Computed values

Calculations on the (101) surface plane of tetragonal SrCoZnP (space group P4/nmm) (10.6 Å film) with DFT (r2SCAN) yield a surface energy γ of 0.73 J/m².
Calculations on substitutional Nb on the Ni site in B2 nickel monoaluminide (1 in 16) with DFT (r2SCAN) (remark: doubtful) yield an energy of substitution of 2.48 eV.
Calculations on the (10-11) surface plane of trigonal Mg6Pt2Ag (space group P-3m1) (10.8 Å film) with DFT (r2SCAN) yield a mean nearest-neighbor separation of 2.709 Å, a separation of the film's two opposite outermost atomic planes of 10.27 Å and a smallest interatomic separation of 2.644 Å.
Calculations on a neutral P vacancy in tetragonal BaPd4BiP2 (space group P4/mmm) (32-atom cell, from the pure elements) with DFT (r2SCAN) (remark: doubtful) yield an E_f of 1.92 eV.
With DFT (r2SCAN), we obtain for monoclinic Sn3PtS6Te2 (space group Cm) a lattice parameter along the a axis of 12.76 Å, a lattice parameter b of 7.836 Å and a c-axis lattice parameter of 7.407 Å.
Calculations on a neutral W vacancy (site 1 of 3) in W2Se3Te (space group P-6m2) (36-atom cell, from the pure elements) with TM (remark: doubtful: it includes the strain energy of another functional's geometry) yield an E_f of 5.07 eV.
With DFT (PBEsol), we obtain for tetragonal K4Sr3CdBi4 (space group I-42m) an enthalpy of formation of -0.58 eV atom⁻¹.
With DFT (PBEsol), we obtain for tetragonal Sc6RuCo (space group I4/mmm) a compression modulus of 74 GPa.
With DFT (LDA), we obtain for hexagonal ScMoC2 (space group P6_3/mmc) (remark: doubtful: it includes the strain energy of another functional's geometry) an enthalpy of formation of -0.45 eV atom⁻¹.
Calculations on monoclinic Sr4Ni4Sn2Si5Ge (space group Cm) with HSEsol yield a computed band-gap energy of 0.00 eV.
Calculations on a neutral Cu-on-Hf antisite (14-fold site) in Hf4CuZn3 (space group P4/mmm) (32-atom cell) with DFT (r2SCAN) yield an average outward displacement of the defect's nearest neighbors of -0.106 Å and a maximum displacement of a host atom from its unrelaxed position of 0.237 Å.
Calculations on the (100) surface of NaSr3Sb2H (space group Immm) (7.1 Å film) with DFT (PBEsol) yield a surface energy γ of 0.90 J/m².
Calculations on a neutral H vacancy in trigonal Rb2MgFeH6 (space group P-3m1) (60-atom cell) with hybrid DFT (HSE06) yield a computed largest energy gap near the Fermi level of 1.883 eV, a computed HOMO-LUMO gap of 1.883 eV, a total magnetization of the cell of 1 μ_B and a highest spin magnetic moment among all atomic sites of 1.397 μ_B.
Calculations on substitutional N on the O site (site 1 of 4) in tetragonal Ba2Ta5O9 (space group P4/mmm) (1 in 18) with DFT (r2SCAN) yield a lattice parameter along the a axis of 4.170 Å, a c-axis lattice parameter of 12.25 Å, an average distance from the dopant site to its 4 nearest neighbors of 2.056 Å and a volume change per atom of -0.019 %.
Calculations on the (10-10) surface plane of hexagonal ThIrAl (space group P-62m) (12.3 Å film) with DFT (r2SCAN) yield a surface energy γ of 1.60 J/m².
With DFT (PBEsol), we obtain for a (100) slab of Zr2Ni2Sb (about 10 Å thick (on the ordered crystal's own axes)) a DOS within ~0.2 eV of E_F of 0.670 states/eV per atom.
With DFT (PBEsol), we obtain for a (10-10) slab of CoAuSn4 (about 8 Å thick ({211} on the underlying cubic axes), with In for the outermost Sn) (remark: doubtful: a label or description may not fit the structure that was computed) a vacuum work function of 4.29 eV.
Calculations on Fe substituting for Co (8-fold site) in Co3Cu2Al8 (space group Cmmm) (1 in 6) with hybrid DFT (HSE06) yield an energy of substitution of 1.64 eV.
Calculations on PtNi2Cu5 (space group I4/mmm) with BEEF-vdW yield a DOS within ~0.2 eV of E_F of 0.657 states/eV per atom.
With DFT (r2SCAN), we obtain for substitutional Nb on the Ge site in A15 Mo3Ge (space group Pm-3n) (1 in 8) a lattice parameter along the a axis of 4.957 Å, an average distance from the dopant site to its 12 nearest neighbors of 2.809 Å and a volume change per atom of 1.352 %.
With DFT (r2SCAN), we obtain for the (001) surface of Sc2GeTe4 (space group P-1) (6.4 Å film) a computed band-gap energy of 0.00 eV.
Calculations on orthorhombic TiIrSi (space group Pnma) with DFT (LDA) yield a DOS within ~0.4 eV of E_F of 0.657 states/eV per atom.
With hybrid DFT (HSE06), we obtain for the (11-20) surface plane of trigonal Mn2SnF6 (space group P-31m) (5.5 Å film) a computed band-gap energy of 4.63 eV.
With hybrid DFT (HSE06), we obtain for orthorhombic perovskite calcium ruthenium trioxide (remark: doubtful: it includes the strain energy of another functional's geometry) an enthalpy of formation of -1.90 eV atom⁻¹.